Calculated properties

gas-phase dissociation NMe2⁻ → NMe + CH3⁻, parent molecule: dimethylaminyl radical by ωB97M-V//ωB97X-D3(BJ) (remark: not checked against measurements) → ΔE of dissociation at 0 K 3.50 eV
bare Ru(0001), reaction Ru(C6H6)(chd) → C12H13Ru* + H* (by C-H scission; Ru(C6H6)(chd) = (benzene)(1,3-cyclohexadiene)ruthenium) at a full inhibitor layer of aniline (bound by aniline → C6H6N* + ½ H2; 1.9 per nm²), 1.57 nm² cell, gas at 10 Pa by transition-state theory on optB88-vdW//r2SCAN+rVV10 (remark: not checked against measurements; a spectator ligand has slipped on or left its metal; an unconfirmed saddle; the top may be a constrained point on the way into the layer; with estimated vibrations) → activation energy for reaction out of the adsorbed state from the Arrhenius equation at 250 °C 0.79 eV, lg(k/s⁻¹) for the reaction starting from the adsorbed state, 250 °C 5.3, log10 of the reverse rate constant in s⁻¹ at 250 °C 11.5, log10 of the reaction probability per surface collision at 250 °C -3.1
clean (110) surface of tungsten, N atom (bonded to N, and to 3 W of the surface; one of 2 alike) of intact adsorbed N2, 0.88 nm⁻² coverage by PBEsol ΔSCF on r2SCAN+rVV10 geometries (remark: its lab check passed, but had no case like this) → N 1s core-electron binding energy (CEBE) from EF on a scale anchored to one measured line 398.77 eV
monoclinic ZrO2, mercury-on-zirconium substitution, N↑ − N↓ equivalent to 1 μB at q = -3 and 0 μB at q = -4 by HISS (remark: one charge is never the lowest (negative U); it has rearranged away from the named sites; the host also self-traps holes; such values missed their lab check) → classical (Franck-Condon) emission energy for radiative hole capture at charge -4 3.00 eV, E_abs for hole photoemission to the valence band from q = -3 (vertical) 6.13 eV
intermediate of the gas-phase protolysis CoCp2 + HI → CoCpI + CpH, doublet, whose only reacting bonds are the old Co-C and the new H-C by r2SCAN-D4//ωB97X-D3(BJ) (remark: not checked against measurements) → H_rel (298 K, separated reactants as zero) 26.5 kJ mol⁻¹
wurtzite GaN with Sr on 8.33% of the cation sites and Si on 8.33% of the cation sites, stress-free, one quasi-random Ga40Sr4Si4N48 cell, single domain by r2SCAN+rVV10 (remark: not checked against measurements) → stiffness tensor element c11 304 GPa, stiffness tensor element c12 123 GPa, stiffness tensor element c13 104 GPa, stiffness tensor element c33 321 GPa, stiffness tensor element c44 80 GPa
dissociation of adsorbed MoOCl4 into adsorbed MoCl4 and O on NH-precovered Mo(110) (5.3 NH per nm²), periodic surface cell of 1.12 square nanometres by rev-vdW-DF2 (remark: the layer rearranges into a higher form than its reference, and a lower one may exist) → dTS(Mo-O), breaking bond 2.79 Å, modulus of the imaginary harmonic frequency of the transition structure on a rigid slab 22 cm^-1, net atomic Bader charges summed over the adsorbate in the transition state -2.39 e, zero-point vibrational energy correction to the forward reaction barrier 0.00 eV
(0001) face of 4H-SiC with each surface silicon capped by a single OH group, band of the Si-O stretch of OH bonded to Si (mixed with the motion of the slab's own bonds; the lower in wavenumber of 2 such; 11 modes per cell), slab model with a cell area of 1.0 nm² by r2SCAN+rVV10 (remark: an idealized termination) → mean internuclear distance r of the bonds taking part in the stretch 1.654 Å, Cartesian IFC between the bonded atoms in the bond direction 23.5 eV/Å²
the reaction Ta(CH3O)3N* → Ta(CH3O)2N* + CH3O* on N-terminated ε-TaN(10-11) by r2SCAN+rVV10//rev-vdW-DF2 (remark: this method puts whole depositions too far uphill) → energy of reaction with all species adsorbed separately -0.80 eV
Rh [Fm-3m], unsupported Ø 1.21 nm nanowire with [100] axial orientation, made, periodic cell containing 32 atoms by r2SCAN (remark: magnetic here, unlike the bulk, perhaps spuriously) → mean change in bond length after relaxation, relative to the as-cut structure -1.4 %, maximum internuclear distance across the wire 10.8 Å
bare, unpassivated (0001) surface of the α polymorph of Al2O3, surface Al atom (bonded to 6 O; 1.0 Å below the surface's top heavy atom; one of 7 alike) by r2SCAN ΔSCF on r2SCAN+rVV10 geometries → ΔBE(Al 2p3/2) vs. the substrate peak -0.51 eV, initial-state contribution to the Al 2p3/2 core-level shift relative to the substrate peak -0.68 eV, Al 2p3/2 final-state shift vs. the substrate line 0.17 eV
clean (111) surface of aluminum, surface Al atom (bonded to 9 Al, and to O of the adsorbate; 0.2 Å above the adsorbate-free surface's top heavy atom) beside the adsorbed product of the step MoO2Cl2 → MoO2Cl* + Cl*, 0.91 nm⁻² coverage by r2SCAN ΔSCF on r2SCAN+rVV10 geometries (remark: its lab check passed, but had no case like this; not fully relaxed in its magnetic state; the product may have lower forms) → Al 2p3/2 core-electron binding energy (CEBE) from EF on a scale anchored to one measured line 72.84 eV, ΔBE(Al 2p3/2) vs. the substrate peak 0.19 eV, initial-state contribution to the Al 2p3/2 core-level shift relative to the substrate peak 0.01 eV, Al 2p3/2 final-state shift vs. the substrate line 0.18 eV
polar o-phase (Pca21) HfO2 (011) film with 8 layers of metal ions and vacuum on both sides, polar axis: c, in-plane lattice: relaxed, areas: as cut, surfaces: bare, face labels: by as-cut polarization by one-shot HSE06 on r2SCAN+rVV10 orbitals and geometries (remark: not checked against measurements; the film left that phase as it relaxed, and what it became depends on the search; the k-mesh can miss a band edge) → ionization energy I at the face with positive polarization charge 7.63 eV, IP (P⁻ surface) 7.63 eV, electron affinity of the positive polar surface 1.72 eV, electron affinity E_vac − EC on the side with negative bound polarization charge 1.72 eV, calculated bandgap energy (counting any surface states) 5.90 eV
vapor-phase ligand metathesis of GeH4 with Zn(C2H5)2 giving GeH3CH2CH3 and ZnH(C2H5) by r2SCAN-D4//ωB97X-D3(BJ) (remark: not checked against measurements) → heat of reaction ΔH at 298 K -9.1 kJ mol⁻¹
amorphous WO3 surface bearing 4.1 OH groups per square nanometer, a model of the native oxide on W metal, reaction O-H* + MoO2Cl2 → O-MoO2Cl* + HCl at a full inhibitor layer of (dimethylamino)trimethylsilane (bound by SiMe3(NMe2) + H* → SiC3H9* + C2H7N; 2.7 per nm²), less one molecule per cell,, surface cell area 1.46 nm², p = 10 Pa by transition-state theory on r2SCAN+rVV10 (remark: not checked against measurements; one patch of a glass that a learned potential made; with estimated vibrations) → log₁₀ of the net reaction rate per surface site (s⁻¹) at 250 °C, side reactions ignored -6.4, log₁₀ of the net reaction rate per surface site (s⁻¹) at 400 °C, side reactions ignored -5.2, log₁₀ of the net reaction rate per surface site (s⁻¹) at 550 °C, side reactions ignored -4.4
reaction 2 Ru(C6H6)(chd)(g) + 3 SiH4(g) → Ru2Si3(s) + 4 C6H6(g) + 8 H2(g), chd: 1,3-cyclohexadiene by r2SCAN+rVV10//rev-vdW-DF2 (remark: this method missed its lab check, putting depositions too far uphill) → reaction energy without zero-point or thermal corrections -5.45 eV, reaction free energy at 200 °C with each gas at 1 bar -10.03 eV, reaction free energy at 300 °C with each gas at 1 bar -10.85 eV, reaction free energy at 400 °C with each gas at 1 bar -11.69 eV
the reaction CHC(O)CHO* + O* → CHC(O)CO* + OH* on Cu(111) by RPBE//rev-vdW-DF2 (remark: not checked against measurements) → energy of reaction with all species adsorbed separately 0.05 eV
a 4-atom Ta cluster on Si(111), with one CH3 on each top Si atom, lowest form found, unreacted with the surface by r2SCAN+rVV10 (remark: this method missed its lab check; may include a change of the surface itself; rests on an intact structure that is metastable against reacting with the surface) → energy per atom to break the cluster up completely into isolated adatoms on the surface 3.96 eV, E_(N−1) + E1 − EN (adsorbed clusters and isolated adatom) 5.56 eV
gaseous BHMeCl, name: chloro(methyl)borane by PBE0-D3(BJ)//ωB97X-D3(BJ) (remark: not checked against measurements; the ion is at best metastable) → adiabatic electron affinity -0.15 eV, vertical detachment energy (VDE) of the anion 0.57 eV
the aqueous equilibrium [SnCl3(H2O)3]⁺ + Cl⁻ ⇌ [SnCl4(H2O)2] + H2O by ωB97M-V/C-PCM//B3LYP-D4 with no outer waters (remark: the same calculation in ωB97M-V/SMD missed its lab check) → log10 of the association constant at 25 °C 12.9
pair of neutral Se and Os atoms in vacuum, lowest state found, classical two-body scattering using the repulsive portion of V(R), COM collision energy by scalar-relativistic ωB97M-V (remark: not checked against measurements) → transport cross section at 100 eV 4.73 Å², transport cross section at 300 eV 3.11 Å², transport cross section at 1000 eV 1.76 Å², transport cross section at 3000 eV 0.982 Å²
the reaction CH2CHCHC* → CHCHCHC* + H* on Al/Ni-terminated NiAl(110) by rev-vdW-DF2 (remark: this method missed its lab check) → intrinsic activation energy of the surface step, from the adsorbed reactant 0.53 eV
regular O atom near the a-HfO2/a-InGaZn4O7 interface, 2.0 Å into the amorphous InGaZn4O7 from interface 2, total charge +1, reaction: O-H → H on another O, sought towards the channel's middle by HISS + transition-state theory with a kT/h prefactor (remark: one path at one site in one model; the reactants have a lower arrangement; not checked against measurements) → lg(kf/s⁻¹), ZPE-corrected, at 125 °C 2.8, lg(kf/s⁻¹), ZPE-corrected, at 400 °C 7.1
GaAs [F-43m], antiphase domain boundary on (110), laterally shifted from the ideal geometry, 3% out-of-plane compression, constant-stress work term included by r2SCAN → normal displacement across the fault (positive for expansion) 0.038 Å